Simulation summary

Sc5AgS8 [F-43m]; DFT-PBEsol; calculated band gap: 1.29 eV
CaMgS2 [P4/mmm], under biaxial strain of +2.4% in the (001) plane; HSE06+BSE; refractive index at 589 nm with excitons: 2.573
ordered W0.5Mo0.5S1.5Te0.5 [P3m1]; optPBE-vdW; calculated smallest direct gap: 0.589 eV
LiSc2BiO6 [R3], at 8 GPa; DFT-PBEsol; static dielectric constant: 15.1
Li2MgH4 [I4/mmm]; DFT-PBEsol; formation energy: -0.20 eV/atom
BeCu2Cl4 [I-42m], under 16 GPa pressure; DFT-r2SCAN; lowest optical phonon at the zone centre (negative if imaginary): 46.42 cm⁻¹; mean electronic relative permittivity: 4.189; long-wavelength refractive index (mean over directions): 2.047; birefringence (extraordinary less ordinary index): 0.073
Mg2NiSi [P6_3/mmc]; DFT-r2SCAN; formation energy: -0.28 eV/atom
ordered In0.625Al0.375N [Cm]; DFT-r2SCAN (remark: without LO-TO splitting); highest zone-center phonon: 732 cm-1
Cd4SSe2Te [Pmm2]; MACE-MPA-0 (machine-learned potential); volume: 30.7 Å³/atom
TaRhIr2 [P4/mmm]; PET-OMAD-S (machine-learned potential); elastic constant C44: 224.9 GPa; Poisson's ratio (Hill average): 0.241; longitudinal speed of sound in a polycrystal: 5.339 km/s; transverse speed of sound in a polycrystal: 3.120 km/s; elastic Debye temperature: 422.6 K
ordered Mg0.25Zn0.75S0.625Se0.375 [P3m1]; DFT-PBEsol; formation energy: -0.89 eV/atom
Mg2ZnS2Se [Cmc21]; DFT (LDA); hole mass (harmonic mean over directions): 0.517 m_e
NbAgCo4 [F-43m]; DFT-r2SCAN (remark: doubtful); volume: 12.9 Å³/atom
Ba4AsSbBr2 [P2/m]; DFT-r2SCAN (remark: doubtful); electron effective mass: 0.44 m_e
Sc3C2 [C2/m]; DFT-PBEsol; volume: 16.1 Å³/atom
ordered Al0.25Ga0.75P0.5As0.25Sb0.25 [Pmm2]; HISS; bulk modulus: 81 GPa
Rb2Cu2SSe [Amm2]; DFT-HSE06; calculated smallest direct gap: 2.720 eV
MgCd2S2Te [P3m1], under 1.5 GPa pressure; PET-OMAD-S (machine-learned potential); lowest optical phonon at the zone centre (negative if imaginary): 32.18 cm⁻¹
ordered HgCuAs0.75P0.25 [I4mm]; PET-OMAD-S (machine-learned potential) (remark: without LO-TO splitting); highest zone-center phonon: 284 cm-1
ordered HgS0.75Te0.25 [Pmn2_1]; PET-MAD-S 1.6 (machine-learned potential); bulk modulus: 50 GPa
B3 BeTe; DFT-PBEsol; volume: 22.0 Å³/atom
KSr2Nb3O10 [P4/mmm]; r2SCAN+D3(BJ)-ATM; formation energy: -3.07 eV/atom
CsLiMnTe2 [I-4m2], -0.8% biaxial strain in the (001) plane; DFT-HSE06 (remark: not the ground state; without LO-TO splitting); highest zone-center phonon: 310 cm-1
ordered Zr0.5Ti0.5PdSi2 [P4mm]; PET-OMAD-S (machine-learned potential); lowest optical phonon at the zone centre (negative if imaginary): 100.0 cm⁻¹
AgYS2 [I4_1/amd]; DFT-r2SCAN; lowest optical phonon at the zone centre (negative if imaginary): -31.27 cm⁻¹; mean electronic relative permittivity: 6.868; long-wavelength refractive index (mean over directions): 2.621; birefringence (extraordinary less ordinary index): -0.188
ordered HfCl2I1.5Br0.5 [P1]; GAM (remark: doubtful: it includes the strain energy of another functional's geometry); energy of mixing from HfCl2Br2 and HfCl2I2 in the P2/c structure: 0.754 meV/atom
PbSiGe2 [C2/m], under uniaxial strain of +3% in the [010] direction, other dimensions fixed; DFT-r2SCAN; density of states within about 0.2 eV of the Fermi level: 0.053 states/eV per atom; energy relative to the unstrained cell: 7.584 meV/atom; uniaxial stress, positive in tension: 3.010 GPa
SnSeTe [P-3m1]; rVV10; lattice constant a: 4.246 Å; lattice constant c: 11.25 Å; density: 6.153 g/cm³; mean distance to the nearest neighbour: 2.985 Å; shortest distance from Se to its first shell of neighbours: 2.921 Å; longest distance from Se to its first shell of neighbours: 3.309 Å
Li6OTe2 [Fm-3m]; evGW0@PBEsol; calculated smallest direct gap: 2.353 eV
Rb2PbCd2Se4 [C2/m]; r2SCAN+rVV10 (remark: doubtful); hole mass (harmonic mean over directions): 1.003 m_e
CaSnS2 [P4/mmm]; DFT (LDA); elastic constant C44: 20.20 GPa; Poisson's ratio (Hill average): 0.269; longitudinal speed of sound in a polycrystal: 5.273 km/s; transverse speed of sound in a polycrystal: 2.965 km/s; elastic Debye temperature: 347.6 K
TiTaCu [P4/nmm], under 3 GPa pressure; DFT-PBEsol; volume: 14.9 Å³/atom